DFT results

Within WC, AgCu in Cmmm is found to have a ΔEf of 0.08 eV/atom.
Within r²SCAN, magnesium selenide in P4_2/mnm is found to have a volume per atom of 27.3 Å³/atom.
Y2MnRh2 in Immm was studied in GGA-PBEsol, where its net magnetization equals 0.74 μB per atom.
Within HSE, cubic sodium metaniobate is found to have a ρ_calc of 4.484 g/cm3, an avg. NN distance rNN of 2.128 Å, a lattice parameter a of 3.930 Å and an average distance from Na to its 12 nearest neighbors of 2.779 Å. In experiments on it, a = 3.93 Å (phase I, cubic perovskite, approximate value). In experiments on NaNbO3 (orthorhombic, Pbcm), the density is 4.55 g/cm³.
Ag2AlGaS4 in I-4 (1 + 1 superlattice) was studied in HSE, where its calculated VBM–CBM gap equals 2.73 eV.
LaYAu2O4 in P-6m2 (2 + 2 superlattice) was studied in r²SCAN (remark: doubtful), where its hole effective mass (harmonic mean over directions) equals 1.422 m_0.
AuCuCoSn in Pmmm was studied in SevenNet-0 (machine-learned potential), where its ΔEf equals 0.10 eV/atom.
Rb2Pt3S4 in Fmmm was studied in GW (G₀W₀@PBE), where its calculated VBM–CBM gap equals 2.37 eV.
ordered IrSi0.5Ge0.5P in Pm (superlattice with 2/2 periodicity) was studied in PET-OMAD-S (machine-learned potential), where its ΔEf equals -0.60 eV/atom.
Within PET-MAD-S 1.6 (machine-learned potential), Ba2Cu2BiAs in P-6m2 (superlattice with 1/1 periodicity) is found to have a Hill shear modulus of 27.41 GPa, a VRH Young's modulus of 69.60 GPa, a highest Γ-point phonon frequency of the simulation cell of 179.5 cm⁻¹, a ν_VRH of 0.270, a longitudinal acoustic velocity (polycrystalline average) of 3.584 km s⁻¹ and a polycrystalline shear wave velocity of 2.013 km s⁻¹.
Ga2B2P3Sb in P3m1 was studied in RPA@r²SCAN, where its ΔEf equals -0.05 eV/atom.
zinc diarsenide in I4_122 was studied in GGA-PBEsol, where its compression modulus equals 55 GPa. As measured, ZnAs2 (P21/c) has a bulk modulus of 56 GPa.
Within vdW-DF-cx, Zr4S5Se2Te in P3m1 is found to have a density of electronic states g(E) within roughly 0.4 eV on either side of the Fermi level of 0.257 states/eV per atom.
Within DFT-LDA, Ba2Pt2InSnGe4 in P4mm (superlattice with 1/1 periodicity) is found to have a density of electronic states g(E) within roughly 0.4 eV on either side of the Fermi level of 0.344 states/eV per atom.
La2FeRuAl6 in P4/mmm (superlattice with 2/2 periodicity) was studied in r²SCAN, where its ΔEf equals -0.45 eV/atom.
TiAlB4 in P6/mmm (superlattice with 1/1 periodicity) was studied in GGA-PBEsol, where its calculated VBM–CBM gap equals 0.00 eV.
ordered Sr0.5Ca0.5AgP in P-3m1 was studied in HSE, where its calculated VBM–CBM gap equals 0.90 eV.
Sr2Ag2Bi2Se3S3 in Pm (1 + 1 superlattice) was studied in GW (G₀W₀@r²SCAN), where its calculated VBM–CBM gap equals 1.66 eV.
Co2AgAl in P4/mmm was studied in GGA-PBEsol, where its lattice parameter a equals 3.713 Å, its lattice constant c equals 3.637 Å, its ρ_calc equals 8.368 g/cm3, its avg. NN distance rNN equals 2.599 Å and its average distance from Al to its 12 nearest neighbors equals 2.608 Å.
Within SG4, chalcopyrite MgGeSb2 is found to have a ΔEf of 0.02 eV/atom.
Within r²SCAN, Ti2As in I4/mmm is found to have a density of electronic states g(E) within roughly 0.4 eV on either side of the Fermi level of 0.679 states/eV per atom.
CrIrCo in P2_1/m was studied in DFT-LDA, where its density of electronic states g(E) within roughly 0.4 eV on either side of the Fermi level equals 1.022 states/eV per atom.
NiAuSn4 in P4/mmm was studied in r²SCAN, where its lattice parameter a equals 4.533 Å, its lattice constant c equals 6.639 Å, its ρ_calc equals 8.891 g/cm3, its avg. NN distance rNN equals 2.764 Å and its average distance from Au to its 8 nearest neighbors equals 2.881 Å.
ordered GeAs0.5P0.5 in Aem2 (superlattice with 2/2 periodicity) was studied in r²SCAN, where its ρ_calc equals 5.451 g/cm3, its avg. NN distance rNN equals 2.437 Å, its lattice parameter a equals 10.14 Å, its unit cell dimension b equals 5.164 Å, its lattice constant c equals 5.844 Å and its average distance from P to its 5 nearest neighbors equals 2.537 Å.